Computed values

low-density a-InGaZnO4 model with ρ = 5.53 g·cm⁻³, O atom (bonded to 1 In and 2 Zn at 1.82 to 2.14 Å), quenched sample no. 2, free of defects by HSE06 on r²SCAN geometries (remark: such values missed their lab check; a learned potential made the glass) → ¹⁷O QCC (C_Q) 4.58 MHz
hydroxylated m-ZrO2(-111) surface (4.5 bridging OH/nm²), reaction O-[C4H12NSi]* + Zr(NMe2)4 → O-Zr(NMe2)3* + [C4H12NSi]NMe2* (Zr(NMe2)4 = tetrakis(dimethylamido)zirconium) at a full inhibitor layer of bis(dimethylamino)dimethylsilane (bound by SiMe2(NMe2)2 + H* → SiC4H12N* + C2H7N; 2.3 per nm²), 1.33 nm² surface unit cell by ωB97M-V//r²SCAN+rVV10 (remark: not checked against measurements; from a constrained structure, not a true saddle; the reference layer relaxed to a lower form) → TS energy relative to separated reactants 2.93 eV, energy barrier with respect to the adsorbed state 3.63 eV
β-Si3N4(0001) surface terminated with 6.0 NH2 and 6.0 NH per nm², band of the bend of NH bonded to two Si (the lower in wavenumber of 2 such; 2 modes per cell) at the reacting site before the step N-H* + MoF6 → N-MoF5* + HF, 1.5 nm² supercell by r²SCAN+rVV10 → contribution of the assigned motion to the band 76 %
W(100) with one top-layer W atom replaced by Mo by RPBE on rescaled rev-vdW-DF2 geometries (remark: the same calculation in rev-vdW-DF2 missed its lab check on pure metals) → formation energy of substitutional Mo on the W site (referenced to the elemental solids) -0.41 eV, seg. energy (ref. like site at depth 4.6 Å, negative favors this site) -0.37 eV
dissociation of ZrOF into ZrF and O in the gas phase by CCSD(T)//ωB97X-D3(BJ) (remark: not checked against measurements; a ground state's spin is unsure) → bond dissociation energy at 0 K 7.65 eV
gas-phase reaction SiMe3(GeH3) → SiMe3 + GeH3 by PBE0-D3(BJ) → bond dissociation enthalpy (BDE) at 298 K 306.7 kJ mol⁻¹, reaction entropy ΔSr (298 K, 1 bar) 164 J/(mol K)
2H-WS2, F in an interstitial position (F_i) by r²SCAN+rVV10 with HSE06 band edges (remark: a lower state may be missing) → q_max (stable charge states) 0.00 e, minimum stable charge state -1 e
NiAl (Pm-3m), free-standing 1.29 nm thick (100) film, 9 atomic layers, both faces Al-terminated, with 6.1 Cl atoms/nm² adsorbed in an ordered layer on the top face by RPBE on rescaled r²SCAN geometries → density of states at the Fermi energy per conductor atom 0.500 states/(eV atom)
cubic Cu (Fm-3m, No. 225), He–vacancy complex, nearest neighbors of He: 12 Cu by r²SCAN+rVV10 on rescaled r²SCAN geometries (remark: not checked against measurements) → vacancy trapping energy of interstitial helium neglecting zero-point energy (positive when trapping is favorable) 2.69 eV, energy released when the vacancy captures an interstitial He atom (positive if exothermic, with r²SCAN zero-point correction) 2.70 eV
4H-SiC, B-H pair (B_C–H_i), 4H polytype, charge 0, on the C site with 4 Si at 1.89 Å, atom: C with 4 Si at 1.87 to 1.89 Å, 3.1 Å from the defect by r²SCAN ΔSCF (remark: such values missed their lab check) → C 1s XPS chemical shift vs. the equivalent site in the defect-free crystal -0.08 eV, ΔEB(C 1s) relative to the perfect-crystal C site average -0.05 eV, C 1s initial-state CLS vs. the equivalent site in defect-free bulk -0.07 eV, ΔEB(C 1s) due to final-state effects (vs. the same site in the pristine host) -0.01 eV
amorphous 1:3:2 indium-gallium-zinc oxide, O atom (neighbours Ga at 1.85 Å (which has 4 O), Ga at 1.86 Å (4 O), In at 2.30 Å (6 O); 2.38 Å from the defect) at an O vacancy (charge 0; the missing O was bonded to 1 In and 3 Ga; nearest metals Ga at 1.4 Å, Ga at 1.5 Å, Ga at 2.4 Å, In at 2.4 Å and Ga at 3.2 Å), 1 eV smearing, energy calibration from the experimental ZnO peak position by r²SCAN with half a core hole (remark: such values missed their lab check; a learned potential made the glass) → X-ray absorption onset E_onset at the O K edge (0.25 Mb criterion) 532.32 eV, center of gravity of the O K-edge absorption from 528 to 548 eV 538.56 eV, O K-edge XAS peak position (1st of 3 peaks) 535.8 eV, hν at the 2nd of 3 O K-edge absorption maxima 537.8 eV, energy of the 3rd of 3 peaks in the O K-edge XAS spectrum 545.1 eV
AlN(10-10), with one OH on each top Al and one H on each top N, after replacing 2.2 OH per nm² by Cl, reaction OH(surface) + 1/2 Cl2(g) → Cl(surface) + 1/2 O2(g) + 1/2 H2(g), 0.93 nm² cell by r²SCAN+rVV10 (remark: not checked against measurements; the starting surface has a lower form) → mean energy of reaction for building up this coverage from zero 1.36 eV
a Si dangling bond (backed by two C and one N) near the interface of nitrided SiO2 on 4H-SiC(11-20), 0.6 Å into the 4H-SiC from interface 1, total charge 0, reaction: Si• + H2 → Si-H + H by HSE06 (remark: one path at one site in one model; this method missed its lab check) → forward activation energy 0.57 eV, backward barrier 0.03 eV, total-energy change from initial to final state 0.54 eV
C interstitial at the (011) twin boundary of MnP-type NiSi, number of solute atoms per unit GB area = 1.51 nm⁻² by PBEsol (remark: not checked against measurements) → segregation energy from the same sort of site in bulk NiSi (negative if bound) at the most stable site -0.66 eV
silylation channel of the gas-phase Pt(CH2CHCH2)2 + Si2H6 reaction leading to Pt(CH2CHCH2)(SiH3) + SiH3CH2CHCH2 by ωB97X-D3(BJ) → internuclear separation of the reacting Pt–C bond in the first reactant 2.11 Å, Pt–C Mayer bond order in the first reactant (reacting bond) 1.77, atomic charge of Pt in the first reactant from Hirshfeld population analysis 0.27 e, reacting Si–Si bond distance in reactant 2 2.33 Å, Si–Si Mayer BO (reacting bond of reactant 2) 0.95, partial atomic charge (Hirshfeld) on the reacting silicon of the second reactant 0.2 e
RhI3 (C2/m) by optB88-vdW//rev-vdW-DF2 (remark: not checked against measurements) → free energy of formation at 200 °C from solid rhodium and I2 gas at 1 bar, with harmonic phonons -0.306 eV/atom, free energy of formation at 300 °C from solid rhodium and I2 gas at 1 bar, with harmonic phonons -0.244 eV/atom, free energy of formation at 400 °C from solid rhodium and I2 gas at 1 bar, with harmonic phonons -0.183 eV/atom